Relaxed structures from a DFT study of interstitial C near the interface of nitrided SiO2 on 4H-SiC(11-20)

They can include metastable forms and reference structures, such as a clean host or a free molecule. Learned potentials proposed many of the starting structures, and made any amorphous part.

A periodic cell (C69H4N12O60Si107, charge +1, net moment 1 μB), relaxed in HSE06:
252
Lattice="10.6618 0 0 0 10.0772 0 0.2082 1.0451 27.3764" pbc="T T T"
N 0.398 4.904 0.085
Si 2.733 0.041 0.639
C 2.88 1.958 0.599
Si 1.106 2.485 0.636
Si 9.539 5.614 0.555
Si 8.042 0.394 0.736
Si 6.217 7.81 0.719
C 6.332 9.682 0.739
Si 6.315 2.836 0.806
C 1.224 4.392 0.819
Si 4.636 5.249 0.832
Si 0.923 7.823 0.804
N 7.901 2.146 0.92
N 6.246 4.582 0.943
N 4.66 6.997 0.943
N 9.937 7.249 0.906
N 1.058 9.577 0.905
C 8.957 4.689 2.107
Si 0.114 0.196 2.227
Si 5.428 0.236 2.244
C 0.096 2.094 2.161
Si 3.66 2.687 2.249
Si 8.956 2.777 2.169
C 1.899 7.126 2.243
C 7.223 7.164 2.173
Si 3.697 7.712 2.249
Si 8.972 7.847 2.249
C 3.679 9.598 2.18
C 8.988 9.722 2.188
C 5.415 2.118 2.276
C 3.689 4.597 2.301
Si 7.172 5.273 2.252
Si 1.989 5.273 2.359
Si 2.766 0.183 3.748
Si 9.854 5.291 3.722
Si 8.109 0.258 3.768
C 2.744 2.084 3.753
C 8.124 2.159 3.759
Si 0.973 2.717 3.753
Si 6.328 2.75 3.795
C 0.966 4.614 3.756
C 6.343 4.641 3.807
Si 4.571 5.248 3.832
C 4.556 7.144 3.804
C 9.864 7.185 3.767
Si 0.991 7.778 3.793
Si 6.33 7.788 3.767
C 0.981 9.664 3.776
C 6.333 9.679 3.763
Si 0.1 0.225 5.319
Si 5.436 0.224 5.305
C 0.096 2.118 5.292
C 5.428 2.118 5.308
Si 3.647 2.728 5.309
Si 8.988 2.757 5.309
C 3.645 4.618 5.323
C 8.994 4.646 5.276
Si 1.871 5.256 5.323
Si 7.22 5.273 5.329
C 1.88 7.149 5.309
C 7.217 7.165 5.296
Si 3.66 7.777 5.326
Si 8.986 7.794 5.317
C 3.657 9.664 5.292
C 8.985 9.683 5.296
C 2.757 2.115 6.839
C 8.091 2.129 6.836
Si 0.983 2.74 6.841
Si 6.314 2.749 6.847
C 0.981 4.628 6.838
C 6.318 4.637 6.846
Si 9.873 5.271 6.834
C 9.876 7.164 6.837
Si 0.989 7.783 6.849
Si 6.32 7.787 6.84
C 0.988 9.671 6.847
C 6.318 9.675 6.833
Si 2.762 10.3 6.843
Si 8.094 10.311 6.841
Si 4.54 5.261 6.861
C 4.545 7.157 6.852
C 0.089 2.119 8.368
C 5.419 2.124 8.366
Si 3.644 2.745 8.387
Si 8.976 2.747 8.383
C 3.645 4.633 8.38
C 8.979 4.636 8.364
Si 1.872 5.265 8.381
Si 7.205 5.271 8.383
C 1.88 7.159 8.367
C 7.211 7.163 8.361
Si 3.654 7.786 8.389
Si 8.985 7.787 8.375
C 3.649 9.675 8.374
C 8.982 9.676 8.37
Si 0.096 10.304 8.392
Si 5.425 10.308 8.37
C 2.747 2.122 9.921
C 8.079 2.125 9.913
Si 0.969 2.741 9.915
Si 6.303 2.752 9.904
C 0.975 4.63 9.902
C 6.311 4.641 9.908
Si 4.538 5.27 9.915
Si 9.862 5.264 9.911
C 4.549 7.166 9.918
C 9.878 7.159 9.896
Si 0.993 7.783 9.905
Si 6.324 7.79 9.9
C 0.984 9.672 9.931
C 6.316 9.677 9.889
Si 2.759 10.304 9.924
Si 8.091 10.309 9.911
C 5.415 2.137 11.425
C 10.736 2.117 11.44
C 3.654 4.646 11.441
C 8.958 4.63 11.447
Si 1.869 5.257 11.437
Si 7.187 5.276 11.449
C 1.888 7.163 11.417
C 7.215 7.172 11.419
Si 9 7.79 11.432
C 8.975 9.681 11.443
Si 5.433 10.314 11.421
Si 8.953 2.736 11.469
Si 3.627 2.754 11.467
Si 3.667 7.788 11.464
C 3.647 9.685 11.46
Si 0.089 10.298 11.484
C 2.696 2.136 13.037
C 8.05 2.118 13.038
Si 0.921 2.711 13.009
Si 6.282 2.762 12.982
C 0.962 4.614 12.972
C 6.299 4.652 13.018
Si 4.515 5.281 13.003
Si 9.877 5.275 12.959
C 4.589 7.164 13.025
C 9.926 7.161 12.952
Si 1.03 7.78 12.971
Si 6.354 7.788 12.978
C 6.327 9.684 12.952
Si 2.735 10.329 13.005
Si 8.102 10.291 13.011
C 0.981 9.668 13.075
N 5.248 2.133 14.246
N 2.049 7.096 14.226
N 10.602 1.995 14.312
N 3.52 4.617 14.304
N 7.362 7.129 14.266
N 9.041 9.569 14.336
Si 1.915 5.364 14.402
Si 8.97 7.809 14.427
Si 5.369 10.45 14.364
Si 9.024 2.76 14.533
Si 3.67 2.867 14.469
C 9.031 4.663 14.543
Si 7.275 5.374 14.467
Si 3.616 7.817 14.488
C 3.675 9.681 14.475
Si 10.624 10.323 14.558
H 3.17 10.041 15.381
O 6.35 10.102 15.582
O 0.951 5.153 15.714
O 9.681 7.108 15.732
H 8.447 2.263 15.799
O 6.487 4.937 15.806
Si 10.018 5.503 15.907
O 4.173 7.333 15.931
O 3.168 2.523 15.993
O 0.454 9.897 16.074
O 4.168 4.681 17.11
Si 5.748 5.049 17.221
Si 6.391 10.021 17.163
Si 3.342 3.328 17.408
O 9.589 5.078 17.404
Si 4.643 7.592 17.454
O 5.154 9.111 17.645
O 7.79 9.379 17.573
Si 0.541 9.96 17.705
O 6.391 1.42 17.761
O 5.846 6.559 17.766
O 0.446 1.429 18.122
O 1.906 3.582 18.073
O 6.41 3.998 18.243
O 1.941 9.369 18.244
O 4.216 2.519 18.512
O 3.451 7.32 18.509
O 10.078 9.164 18.567
Si 5.823 2.571 18.708
Si 0.951 2.665 19.002
Si 9.878 5.005 18.986
Si 8.527 9.299 18.995
O 10.3 3.507 19.41
O 0.439 5.99 19.399
Si 2.717 8.483 19.354
O 7.887 8.017 19.729
O 8.598 5.475 19.865
O 8.251 10.575 19.965
O 3.879 9.355 20.055
O 6.299 2.325 20.214
O 1.792 2.205 20.299
O 1.751 7.894 20.519
Si 8.389 6.852 20.702
Si 0.622 6.782 20.799
Si 7.182 1.198 20.962
O 9.835 7.372 21.247
O 6.107 10.147 21.448
Si 4.513 9.823 21.453
O 3.748 1.108 21.826
Si 2.342 1.873 21.758
O 7.342 6.625 21.904
O 0.981 5.777 22.028
O 8.021 1.963 22.128
O 1.189 0.984 22.487
O 4.172 8.647 22.511
O 2.63 3.196 22.655
O 9.611 4.158 22.68
O 6.91 4.212 22.846
Si 8.249 3.3 23.019
Si 6.691 5.794 23.131
Si 10.777 5.161 23.251
O 5.17 6.332 23.402
Si 4.792 7.882 23.775
O 6.186 8.606 24.079
Si 0.976 10.863 24.071
Si 2.299 3.39 24.219
O 10.106 6.298 24.167
O 1.153 4.506 24.301
O 10.073 10.811 24.4
O 7.497 6.025 24.515
O 8.482 2.84 24.569
O 1.776 9.571 24.583
O 1.667 2.037 24.838
O 8.713 8.325 24.822
Si 8.84 6.734 25.023
O 7.464 10.598 24.995
O 3.582 3.741 25.135
O 3.84 8.105 25.081
Si 7.293 9.014 25.136
Si 8.818 1.381 25.166
Si 2.763 9.102 25.761
Si 4.102 3.927 26.643
O 8.904 6.384 26.607
O 6.89 8.463 26.601
O 3.402 10.359 26.637
O 9.134 1.313 26.752
H 0.549 3.317 26.779
O 5.666 3.469 26.838
O 1.827 8.316 26.827
O 4.099 5.546 26.951
H 6.001 11.083 27.229

A periodic cell (C69H4N12O60Si107, charge -1, net moment 1 μB), relaxed in HSE06:
252
Lattice="10.6618 0 0 0 10.0772 0 0.2082 1.0451 27.3764" pbc="T T T"
Si 9.617 5.533 0.525
Si 2.729 0.055 0.644
C 2.919 1.933 0.614
Si 1.155 2.643 0.629
C 1.29 4.437 0.725
Si 6.208 7.804 0.723
Si 8.043 0.388 0.754
Si 6.328 2.827 0.817
Si 4.637 5.229 0.839
Si 0.923 7.795 0.82
C 6.333 9.676 0.752
N 7.913 2.133 0.931
N 9.952 7.223 0.92
N 1.064 9.559 0.905
N 6.255 4.567 0.967
N 4.66 6.986 0.951
C 8.956 4.685 2.141
Si 0.123 0.209 2.204
Si 5.423 0.234 2.248
C 0.107 2.083 2.154
Si 3.661 2.687 2.236
Si 8.995 2.785 2.158
Si 1.926 5.232 2.221
C 7.224 7.157 2.173
Si 8.987 7.823 2.228
C 3.683 9.584 2.188
C 8.994 9.705 2.189
C 5.425 2.11 2.291
C 3.681 4.587 2.299
Si 7.193 5.262 2.257
C 1.907 7.125 2.257
Si 3.684 7.696 2.252
Si 2.764 0.18 3.735
Si 0.973 2.732 3.72
Si 9.868 5.277 3.712
Si 8.118 0.254 3.755
C 2.748 2.08 3.755
C 8.133 2.152 3.763
Si 6.34 2.748 3.79
C 0.977 4.623 3.765
C 6.338 4.638 3.818
Si 4.558 5.232 3.811
C 4.561 7.132 3.811
C 9.868 7.178 3.774
Si 1 7.768 3.776
Si 6.332 7.777 3.755
C 0.983 9.659 3.776
C 6.339 9.67 3.77
Si 0.106 0.226 5.3
Si 5.439 0.219 5.295
C 0.105 2.118 5.293
C 5.432 2.113 5.314
Si 3.647 2.725 5.291
Si 8.998 2.754 5.297
C 3.644 4.613 5.329
C 8.998 4.642 5.289
Si 1.865 5.248 5.296
Si 7.224 5.266 5.319
C 1.883 7.146 5.316
C 7.221 7.16 5.3
Si 3.661 7.769 5.314
Si 8.994 7.787 5.303
C 3.66 9.659 5.295
C 8.991 9.678 5.3
C 2.761 2.112 6.842
C 8.095 2.125 6.841
Si 0.986 2.74 6.825
Si 6.317 2.745 6.837
C 0.987 4.628 6.847
Si 4.539 5.256 6.846
Si 9.879 5.265 6.825
C 9.88 7.16 6.843
Si 0.994 7.779 6.835
Si 6.324 7.782 6.827
C 0.991 9.668 6.849
C 6.322 9.67 6.836
Si 2.765 10.297 6.829
Si 8.099 10.308 6.828
C 6.32 4.634 6.853
C 4.549 7.153 6.856
C 0.093 2.118 8.371
C 5.422 2.122 8.371
Si 3.646 2.743 8.374
Si 8.98 2.745 8.373
C 3.649 4.631 8.384
C 8.982 4.634 8.372
Si 1.874 5.262 8.369
Si 7.209 5.267 8.373
C 1.883 7.157 8.372
C 7.215 7.16 8.365
Si 3.657 7.783 8.378
Si 8.99 7.784 8.364
C 3.652 9.672 8.377
C 8.986 9.674 8.372
Si 0.1 10.303 8.379
Si 5.429 10.306 8.359
C 2.75 2.121 9.924
C 8.081 2.124 9.918
Si 0.971 2.741 9.906
Si 6.306 2.751 9.896
C 0.979 4.63 9.908
C 6.314 4.639 9.912
Si 4.54 5.268 9.906
Si 9.865 5.262 9.904
C 4.553 7.165 9.921
C 9.882 7.158 9.9
Si 0.997 7.781 9.896
Si 6.328 7.788 9.89
C 0.987 9.671 9.934
C 6.319 9.676 9.891
Si 2.762 10.303 9.913
Si 8.095 10.307 9.901
C 5.418 2.137 11.428
C 10.739 2.117 11.443
C 3.657 4.646 11.443
Si 1.872 5.256 11.43
Si 7.19 5.275 11.442
C 1.891 7.163 11.42
C 7.218 7.171 11.422
Si 9.004 7.789 11.424
C 8.977 9.681 11.445
Si 5.436 10.313 11.413
Si 8.956 2.735 11.462
Si 3.629 2.754 11.459
C 8.961 4.63 11.453
Si 3.671 7.788 11.456
C 3.649 9.685 11.462
Si 0.092 10.298 11.476
C 2.697 2.135 13.039
C 8.052 2.119 13.041
Si 0.922 2.711 13.004
Si 6.283 2.762 12.977
C 0.965 4.615 12.975
C 6.302 4.652 13.021
Si 4.517 5.281 12.997
Si 9.88 5.275 12.956
C 4.593 7.163 13.028
C 9.929 7.161 12.954
Si 1.034 7.78 12.966
Si 6.358 7.788 12.973
C 6.329 9.684 12.952
Si 2.737 10.329 12.998
Si 8.105 10.29 13.004
C 0.984 9.669 13.079
N 2.05 7.098 14.23
N 10.605 1.997 14.316
N 5.25 2.135 14.251
N 3.524 4.618 14.307
N 7.365 7.131 14.269
N 9.042 9.571 14.339
Si 1.917 5.365 14.398
Si 8.974 7.81 14.421
Si 5.371 10.45 14.357
Si 9.027 2.76 14.529
Si 3.671 2.868 14.463
C 9.034 4.665 14.549
Si 7.277 5.376 14.463
Si 3.618 7.818 14.483
C 3.677 9.682 14.474
Si 10.625 10.325 14.555
H 3.173 10.042 15.379
O 6.347 10.102 15.582
O 0.956 5.158 15.717
O 9.683 7.113 15.733
H 8.453 2.267 15.8
O 6.487 4.947 15.808
Si 10.022 5.508 15.909
O 4.168 7.341 15.936
O 3.168 2.529 15.994
O 0.449 9.909 16.081
O 4.162 4.689 17.112
Si 5.743 5.057 17.218
Si 6.388 10.03 17.161
Si 3.337 3.335 17.407
O 9.605 5.097 17.413
Si 4.636 7.601 17.457
O 5.154 9.117 17.647
O 7.788 9.398 17.578
Si 0.537 9.969 17.711
O 6.38 1.432 17.751
O 5.839 6.566 17.768
O 0.453 1.435 18.138
O 1.903 3.587 18.077
O 6.404 4.006 18.24
O 1.933 9.366 18.243
O 4.212 2.527 18.511
O 3.447 7.329 18.515
O 10.069 9.177 18.571
Si 5.819 2.578 18.708
Si 0.954 2.674 19.022
Si 9.886 5.021 19
Si 8.518 9.311 19.005
O 10.295 3.515 19.408
O 0.449 5.992 19.429
Si 2.713 8.493 19.364
O 7.87 8.026 19.723
O 8.599 5.496 19.861
O 3.876 9.373 20.046
O 8.245 10.589 19.969
O 6.298 2.336 20.208
O 1.793 2.23 20.317
O 1.746 7.906 20.525
Si 8.378 6.869 20.711
Si 0.613 6.8 20.83
Si 7.18 1.217 20.976
O 9.823 7.414 21.226
O 6.101 10.162 21.437
Si 4.506 9.833 21.457
O 3.75 1.125 21.811
Si 2.339 1.889 21.787
O 7.332 6.634 21.899
O 8.019 1.994 22.121
O 0.949 5.82 22.07
O 1.193 0.978 22.487
O 4.158 8.647 22.489
O 2.638 3.206 22.675
O 9.605 4.183 22.688
O 6.906 4.232 22.838
Si 8.247 3.326 23.038
Si 6.686 5.813 23.149
Si 10.757 5.186 23.31
O 5.159 6.349 23.38
Si 4.777 7.896 23.776
O 6.17 8.634 24.038
Si 0.971 10.863 24.084
O 10.063 6.305 24.213
Si 2.307 3.401 24.254
O 1.161 4.514 24.298
O 10.062 10.837 24.379
O 7.482 6.042 24.521
O 8.476 2.855 24.573
O 1.765 9.569 24.584
O 1.67 2.035 24.825
O 8.677 8.345 24.785
O 7.45 10.623 24.942
O 3.6 3.726 25.148
Si 8.809 6.762 25.096
O 3.826 8.122 25.063
Si 7.267 9.042 25.118
Si 8.807 1.389 25.171
Si 2.751 9.107 25.783
O 6.822 8.514 26.567
O 3.403 10.366 26.628
O 9.108 1.285 26.746
Si 4.118 3.914 26.675
O 8.756 6.516 26.672
H 0.673 3.199 26.806
O 5.694 3.44 26.844
O 1.832 8.313 26.831
O 4.207 5.539 26.902
H 5.998 11.086 27.248
N 0.433 5.731 27.314

A periodic cell (C69H4N12O60Si107, charge -2), relaxed in HSE06:
252
Lattice="10.6618 0 0 0 10.0772 0 0.2082 1.0451 27.3764" pbc="T T T"
N 0.45 4.122 0.045
Si 0.852 2.533 0.509
C 2.757 2.103 0.592
Si 9.844 5.245 0.621
Si 2.626 0.133 0.652
Si 0.951 7.019 0.718
Si 6.205 7.794 0.737
Si 8.029 0.37 0.771
Si 6.287 2.828 0.827
C 1.068 5.184 0.838
N 9.87 7.092 0.818
C 6.318 9.664 0.75
Si 4.606 5.257 0.856
N 1.061 9.721 0.911
N 7.869 2.116 0.957
N 6.23 4.575 0.959
N 4.642 7.008 0.956
Si 9.015 7.774 2.132
Si 0.135 0.198 2.177
Si 5.401 0.236 2.241
C 0.047 2.101 2.206
Si 3.594 2.712 2.224
Si 8.943 2.738 2.217
C 8.948 4.605 2.175
Si 7.201 5.253 2.236
C 7.223 7.143 2.174
Si 3.667 7.743 2.245
C 3.667 9.631 2.176
C 8.99 9.679 2.184
C 5.37 2.114 2.287
C 3.672 4.595 2.326
C 1.933 7.142 2.318
Si 1.93 5.259 2.363
Si 2.739 0.184 3.723
Si 8.107 0.216 3.746
Si 0.942 2.716 3.739
Si 9.881 5.256 3.706
C 9.866 7.157 3.741
Si 6.33 7.77 3.744
C 2.718 2.082 3.762
C 8.083 2.114 3.795
Si 6.302 2.738 3.788
C 0.98 4.591 3.843
C 6.337 4.632 3.814
Si 4.559 5.245 3.817
C 4.556 7.146 3.809
Si 0.985 7.789 3.762
C 0.964 9.663 3.798
C 6.323 9.662 3.767
Si 0.09 0.216 5.303
Si 5.422 0.212 5.286
C 0.076 2.105 5.317
C 5.405 2.107 5.321
Si 3.624 2.725 5.287
Si 8.973 2.74 5.303
C 3.643 4.614 5.341
C 8.99 4.63 5.297
Si 1.863 5.246 5.331
Si 7.22 5.258 5.312
C 1.871 7.144 5.324
C 7.216 7.152 5.299
Si 3.647 7.77 5.308
Si 8.992 7.769 5.273
C 3.644 9.66 5.296
C 8.978 9.658 5.303
C 2.742 2.109 6.848
Si 0.967 2.735 6.831
Si 6.3 2.739 6.833
Si 4.535 5.254 6.847
Si 9.87 5.257 6.824
C 9.871 7.151 6.836
Si 0.985 7.775 6.833
Si 6.316 7.776 6.817
C 6.309 9.664 6.836
Si 2.75 10.293 6.824
Si 8.086 10.296 6.821
C 8.076 2.114 6.853
C 0.977 4.622 6.875
C 6.313 4.628 6.856
C 4.541 7.15 6.858
C 0.977 9.663 6.862
C 0.078 2.112 8.384
C 5.407 2.117 8.374
Si 3.632 2.739 8.371
Si 8.966 2.739 8.373
C 3.64 4.628 8.391
C 8.972 4.628 8.378
Si 1.864 5.259 8.379
Si 7.2 5.262 8.369
C 1.874 7.153 8.38
C 7.206 7.155 8.364
Si 3.648 7.779 8.373
Si 8.981 7.777 8.352
C 3.64 9.669 8.38
C 8.974 9.667 8.375
Si 0.088 10.298 8.38
Si 5.417 10.3 8.353
C 2.738 2.118 9.928
C 8.069 2.119 9.923
Si 0.959 2.737 9.908
Si 6.294 2.746 9.892
C 0.969 4.626 9.92
C 6.304 4.635 9.914
Si 4.532 5.265 9.904
Si 9.856 5.258 9.901
C 4.545 7.161 9.922
C 9.873 7.153 9.898
Si 0.988 7.778 9.895
Si 6.319 7.784 9.883
C 0.976 9.667 9.941
C 6.308 9.672 9.892
Si 2.751 10.299 9.91
Si 8.084 10.302 9.897
C 5.407 2.134 11.429
C 10.728 2.114 11.449
C 3.648 4.644 11.446
Si 1.863 5.254 11.432
Si 7.181 5.272 11.437
C 1.883 7.161 11.425
C 7.21 7.168 11.42
Si 8.996 7.786 11.418
C 8.968 9.678 11.446
Si 5.426 10.31 11.408
Si 8.945 2.732 11.46
Si 3.619 2.751 11.455
C 8.952 4.627 11.454
Si 3.662 7.785 11.451
C 3.639 9.682 11.464
Si 10.744 10.295 11.476
C 2.688 2.133 13.04
C 8.042 2.116 13.043
Si 0.913 2.709 13.004
Si 6.274 2.76 12.973
C 0.956 4.613 12.98
C 6.293 4.65 13.02
Si 4.508 5.278 12.993
Si 9.872 5.273 12.951
C 4.586 7.161 13.025
C 9.921 7.159 12.953
Si 1.027 7.778 12.966
Si 6.351 7.786 12.966
C 6.321 9.682 12.951
Si 2.73 10.326 12.997
Si 8.097 10.288 13.001
C 0.976 9.667 13.085
N 2.043 7.097 14.235
N 10.596 1.998 14.32
N 5.243 2.134 14.25
N 3.515 4.617 14.309
N 7.357 7.131 14.266
N 9.034 9.57 14.341
Si 1.908 5.364 14.398
Si 8.967 7.809 14.417
Si 5.366 10.449 14.354
Si 9.017 2.759 14.526
Si 3.664 2.866 14.457
C 9.024 4.663 14.542
Si 7.27 5.377 14.455
Si 3.613 7.815 14.475
C 3.672 9.68 14.474
Si 10.617 10.325 14.557
H 3.167 10.037 15.38
O 6.348 10.11 15.579
O 0.943 5.16 15.718
O 9.671 7.111 15.732
H 8.445 2.272 15.799
O 6.486 4.954 15.806
Si 10.007 5.504 15.9
O 4.175 7.338 15.925
O 3.168 2.527 15.99
O 0.44 9.922 16.089
O 4.164 4.695 17.106
Si 5.744 5.064 17.214
Si 6.39 10.033 17.158
Si 3.34 3.34 17.396
O 9.572 5.08 17.397
Si 4.635 7.607 17.445
O 5.15 9.124 17.635
O 7.783 9.39 17.581
Si 0.533 9.99 17.719
O 6.384 1.435 17.751
O 5.835 6.572 17.768
O 0.439 1.457 18.149
O 1.904 3.602 18.055
O 6.406 4.012 18.233
O 1.94 9.406 18.248
O 4.215 2.534 18.501
O 3.435 7.346 18.492
O 10.067 9.189 18.573
Si 5.821 2.584 18.704
Si 0.964 2.699 19.018
Si 9.878 5.045 18.981
Si 8.515 9.315 19.011
O 0.429 6.057 19.346
O 10.319 3.555 19.414
Si 2.724 8.515 19.354
O 7.863 8.037 19.741
O 8.603 5.514 19.862
O 3.901 9.362 20.048
O 8.243 10.604 19.956
O 6.301 2.351 20.203
O 1.836 2.261 20.29
O 1.752 7.926 20.505
Si 8.385 6.88 20.729
Si 0.613 6.818 20.772
Si 7.184 1.231 20.973
O 9.839 7.44 21.203
O 6.107 10.181 21.431
Si 4.52 9.823 21.469
O 3.728 1.095 21.817
Si 2.352 1.922 21.777
O 7.369 6.631 21.935
O 0.953 5.778 21.952
O 8.029 2.001 22.11
O 1.149 1.083 22.46
O 4.241 8.622 22.494
O 2.705 3.237 22.645
O 9.639 4.15 22.671
O 6.946 4.241 22.873
Si 8.276 3.316 23.05
Si 10.787 5.19 23.234
Si 6.738 5.821 23.212
O 5.207 6.346 23.446
Si 4.859 7.915 23.814
O 6.304 8.571 24.021
O 10.094 6.343 24.081
Si 1.009 10.928 24.067
Si 2.349 3.464 24.221
O 1.221 4.594 24.226
O 10.116 10.81 24.415
O 1.941 9.695 24.458
O 8.509 2.816 24.568
O 7.559 6.032 24.571
O 1.657 2.132 24.794
O 8.778 8.296 24.929
O 7.508 10.563 24.928
O 3.624 3.795 25.124
Si 8.929 6.699 25.137
O 3.939 8.252 25.089
Si 8.842 1.354 25.187
Si 7.347 8.984 25.162
Si 2.815 9.249 25.758
O 9.075 6.236 26.641
O 6.84 8.461 26.59
O 3.428 10.494 26.629
Si 4.05 3.987 26.686
O 1.792 8.447 26.653
O 9.083 1.276 26.76
H 0.415 2.755 26.866
O 5.614 3.468 26.87
O 4.152 5.611 26.909
H 5.979 11.068 27.247
